Formula  Symmetry  System  Method  Surface formation energy [J/m²]
monoclinic Cr$_5$S$_8$  C2/m  (11$\bar{1}$) slab  r2SCAN  0.5
MgNiP2O7  C2  (110) surface  r2SCAN+U  0.6
cubic In$_4$SbP$_3$  P$\bar{4}$3m  (210) slab  r2SCAN+rVV10  0.9
monoclinic Ba$_3$LaO$_4$  C2/m  (11$\bar{1}$) slab  r2SCAN  0.4
B1 lead monoselenide  -  (210) slab  r2SCAN+rVV10  0.5
cubic HfNbFe$_4$  F$\bar{4}$3m  (110) slab  r2SCAN  2.7
cubic stannic sulfide  Fd$\bar{3}$m  (100) slab  r2SCAN  0.4
tetragonal NaAgGa$_6$  P4/mmm  (112) slab  r2SCAN  0.7
Y2CTe  P63/mmc  (10-11) surface  r2SCAN  1.0
orthorhombic Cd$_2$ZnS$_3$  Imm2  (100) slab  r2SCAN+rVV10  0.6
Ti3Zn2O  P4132  (111) surface  r2SCAN+rVV10  2.2
rhombohedral FeAlO$_3$  R$\bar{3}$  (0001) slab  r2SCAN+U  1.4